{"formula": "Al3Se2S2", "sg": "C2/m", "xc": "DFT (r2SCAN)", "enthalpy of formation [eV/atom]": -0.9}
{"formula": "ZrNiAgAl", "sg": "P-3m1", "xc": "DFT (LDA)", "near-Fermi-level density of states (DOS, window half-width ≈ 0.2 eV) [states/eV per atom]": 0.497}